Within PBEsol, SrCuPb (space group P6$_{3}$/mmc, no. 194) is found to have a volume per atom of 26 Å3/atom.

Pd$_{5}$SnP (space group P4/mmm, no. 123) was studied in r²SCAN, where its volume per atom equals 16 Å3/atom.

Within HSE12s, V$_{5}$Al$_{2}$C$_{3}$ (space group R-3m, no. 166) is found to have a volume per atom of 11 Å3/atom.

Within PBEsol, NaAuS2 (space group C2/m) is found to have a volume per atom of 23 Å3/atom.

BaRh$_{3}$Zn$_{2}$ (space group P6/mmm, no. 191) was studied in PET-OMat-S (machine-learned potential), where its volume per atom equals 19 Å3/atom.

Within PET-OMat-S (machine-learned potential), AgZn$_{5}$ (space group Cmmm, no. 65) is found to have a volume per atom of 15 Å3/atom.

GeMo$_{2}$C$_{2}$Sn (space group I-4m2, no. 119) was studied in PBEsol, where its volume per atom equals 17 Å3/atom.

VNi$_{7}$ (space group P-6m2, no. 187) was studied in MACE-MPA-0 (machine-learned potential), where its volume per atom equals 11 Å3/atom.

Within r²SCAN, Ta$_{2}$Nb$_{2}$SiC$_{2}$ (space group R3m, no. 160) (R3m chemical order, 43% hetero-pairs) is found to have a volume per atom of 14 Å3/atom.

Within PET-OMAD-S (machine-learned potential), Sc5P4S (space group I4/mmm) is found to have a volume per atom of 18 Å3/atom.

cubic spinel CoFe$_{2}$O$_{4}$ was studied in r²SCAN, where its volume per atom equals 11 Å3/atom.

Within optB88-vdW, GaBPAs (space group R3m, no. 160) (ε$_{biax}$ = +2.4% in the (0001) plane) is found to have a volume per atom of 19 Å3/atom.

MnIrO$_{4}$ (space group Pmc2$_{1}$, no. 26) was studied in rVV10, where its volume per atom equals 11 Å3/atom.

MnNbSe$_{3}$ (space group P2$_{1}$/m, no. 11) was studied in rVV10, where its volume per atom equals 21 Å3/atom.

Co$_{6}$HfTaTiSi$_{6}$ (space group Fmm2, no. 42) (5 GPa) was studied in r²SCAN, where its volume per atom equals 12 Å3/atom.

In$_{3}$Se$_{4}$ (space group R-3m, no. 166) (uniaxial [1-100] strain of -2.4%) was studied in r²SCAN+D3(BJ), where its volume per atom equals 25 Å3/atom.